Simulation summary

When Sb in dilute solid solution in orthorhombic chromium nickel phosphide CrNiP (Pnma, no. 62) is calculated with DFT (r2SCAN) (remark: it replaces P; with a chemical potential of -1.84 eV for the replaced atom), the solution energy relative to the elemental solute is 0.64 eV. We ran DFT (r2SCAN) on a (0001)-oriented rhombohedral barium hafnium ruthenium oxide Ba₄HfRu₃O₁₂ surface (R3̄m, no. 166) (3 O termination above Ba and Ru, from the bulk band edges) and found that its ionization energy is 4.29 eV. When orthorhombic magnesium titanium nitride MgTi₄N₅ (Immm, no. 71) is calculated with DFT (r2SCAN), the NN Ti–N separation is 2.10 Å and the NN Mg–N separation is 2.11 Å. We ran r²SCAN+rVV10 with HSE06 band edges on Si on Ga's site in HgGa4Sb4Te (R3m) (site 3a at 0 0 0.4, in the growth that favours it most) and found that its ΔHf (EF = E_VBM + Eg/2) is 0.61 eV. We ran hybrid DFT (HSE06) on a (011̄1)-oriented trigonal barium scandium tungsten oxide Ba₃Sc₂WO₉ surface (P3̄m1, no. 164) (Sc₂WO₆ termination above O, from the bulk band edges) and found that its electron affinity is 2.71 eV. When orthorhombic RbB₅O₆(OH)₄·2H₂O (Aea2, no. 41) is calculated with r²SCAN+rVV10, the out-of-plane distance between a layer's outermost nuclei is 5.68 Å, the bulk interlayer spacing is 5.45 Å and the nearest atom-pair distance across the interlayer gap is 1.68 Å. We ran r²SCAN with HSE06 band edges on Crᵢ in C-type dysprosium oxide (growth conditions most conducive to defect formation) (remark: further charges may be stable) and found that its ΔHf (EF = E_VBM + Eg/2) is 1.50 eV. When Ba on Cs's site in CsTmS2 (R-3m) (in the growth that favours it most) is calculated with r²SCAN+rVV10 with HSE06 band edges, the ΔHf (EF = E_VBM + Eg/2) is -0.46 eV. When a (010)-oriented orthorhombic Zn₂PN₃ surface (Cmc2₁, no. 36) (N termination above Zn₂P, from the bulk band edges) is calculated with hybrid DFT (HSE06), the ionization energy is 6.22 eV. When a (101)-oriented tetragonal barium lanthanum tantalum nitride BaLa₂Ta₂N₆ surface (I4/mmm, no. 139) (TaN termination above N) is calculated with DFT (r2SCAN), the out-of-plane displacement of outer tantalum atoms (positive away from the slab centre) is -0.15 Å and the out-of-plane displacement of outer nitrogen atoms (positive away from the slab centre) is 0.16 Å. We ran r²SCAN+U on the (103) surface of orthorhombic Ti₂O₃ (titanium(III) oxide) (Immm, no. 71) (TiO termination above O, from the bulk band edges) and found that its electron affinity is 2.29 eV. We ran DFT (r2SCAN) on the (001) surface of rorisite (calcium fluorochloride) (Cl termination above Ca) and found that its out-of-plane displacement of outer chlorine atoms (positive away from the slab centre) is 0.08 Å. We ran hybrid DFT (HSE06) on F on S's site next to a vacancy of Mo in 2H-MoS2 (P63/mmc) and found that its (0/-1) acceptor level above the valence band is 0.34 eV, its (0/-1) acceptor level below the conduction band is 1.10 eV, its (-1/-2) double acceptor level above the valence band is 0.97 eV and its (-1/-2) double acceptor level below the conduction band is 0.47 eV. We ran DFT (r2SCAN) on a substitutionally disordered alloy of Co₂MnGa₀.₇₅Sb₀.₂₅ (Fm3̄m, no. 225) and found that its ΔEf is -0.21 eV per atom. When a dilute Mn solute in TiFeP (Pnma) is calculated with DFT (r2SCAN) (remark: it replaces Fe; with a chemical potential of -0.33 eV for the replaced atom), the solution energy relative to the elemental solute is -0.58 eV. When W diffusing interstitially in cubic ZnS (zinc sulfide) (F4̄3m, no. 216) (zinc-blende, charge state 0) is calculated with DFT (r2SCAN) (remark: The program warned of excitonic_instability at the lowest form or on the highest hop, so an electronic state may not be the lowest; At the highest saddle the closed shell isn't the lowest electronic state; If the spin changes on the way, to 4 unpaired electrons, the barrier in r2SCAN could be as low as 0.61 eV; If the spin changes on the way, to 4 unpaired electrons, the barrier in HSE06 could be as low as 0.64 eV; If the spin changes on the way, to 2 unpaired electrons, the barrier in r2SCAN in the smaller cell could be as low as 0.98 eV), the barrier to long-range migration in three dimensions is 1.36 eV. We ran RPA+ on HSE06's orbitals on Co migration by the interstitial mechanism in SnO2 (rutile, charge +2, unpaired electrons: 3) (remark: this method missed its lab check) and found that its migration energy along the [0 0 1] direction is 0.26 eV. When a (001)-oriented triclinic copper vanadium oxide Cu₂V₆O₁₅ surface (P1̄, no. 2) (Cu termination above Cu, 2 O and 2 O) is calculated with DFT (r2SCAN), the WF is 4.96 eV. When Si_B in orthorhombic CsTaB₂O₆ (Pmn2₁, no. 31) is calculated with DD-RSH-CAM, the (+1/0) donor level above the valence band is 4.53 eV, the (+1/0) donor level below the conduction band is 2.49 eV, the (0/-1) acceptor level above the valence band is 5.04 eV and the (0/-1) acceptor level below the conduction band is 1.98 eV. When a (010)-oriented orthorhombic barium calcium zinc phosphide BaCaZnP₂ surface (Cmc2₁, no. 36) (Ba termination above P, from the bulk band edges) is calculated with hybrid DFT (HSE06), the electron affinity is 1.39 eV. We ran DFT (r2SCAN) on a (010)-oriented orthorhombic Hg₂GeO₄ surface (Fddd, no. 70) (2 O termination above Hg, from the bulk band edges) and found that its ionization energy is 7.33 eV. When γ1-Cu₉Ga₄ is calculated with DFT (r2SCAN), the Cu–Cu nearest-neighbor distance is 2.45 Å and the NN Cu–Ga separation is 2.45 Å. When C on Sb's site in Hf2Pd2AlSb (I-42d) (in the growth that favours it most) is calculated with r²SCAN with HSE06 band edges, the energy of formation for net charge 0 with the electron chemical potential at the VBM is 6.57 eV and the energy of formation for net charge -1 with the electron chemical potential at the VBM is 6.61 eV. We ran r²SCAN with HSE06 band edges on Scᵢ in thortveitite-type scandium disilicate (remark: further charges may be stable) and found that its (+3/+2) triple donor level above the valence band is 3.51 eV, its (+3/+2) triple donor level below the conduction band is 2.88 eV, its (+2/+1) double donor level above the valence band is 4.63 eV and its (+2/+1) double donor level below the conduction band is 1.75 eV.